DFT results

1. C14H8Se2 [Pbca], at 1 GPa: r2SCAN+D3(BJ) hole mass (harmonic mean over directions) 1.283 m_e